DFT results

[transition-state theory on HSE06-D3(BJ)//r2SCAN+rVV10] amorphous SiO2 surface with an OH density of 4.1 nm⁻², reaction [C4H9O3P]H* + Hf(MeCp)2Me(OMe) → [C4H9O3P]Hf(MeCp)2(OMe)* + CH4 (Hf(MeCp)2Me(OMe) = methoxo(methyl)bis(methylcyclopentadienyl)hafnium) at a full inhibitor layer of butylphosphonic acid (bound by BuPO3H2 + OH* → PC4H10O3* + H2O; 3.4 per nm²), less one molecule per cell,, supercell area 1.45 nm², p_gas = 10 Pa (remark: not checked against measurements; from a constrained structure, not a true saddle; one patch of a glass that a learned potential made; the slab has a lower form; the true top may be higher; with estimated vibrations): log10 of the net rate per site in s⁻¹ at 150 °C, for this reaction in the absence of competing ones = -1.8, log10 of the net rate per site in s⁻¹ at 250 °C, for this reaction in the absence of competing ones = -2.2, log10 of the net rate per site in s⁻¹ at 350 °C, for this reaction in the absence of competing ones = -2.4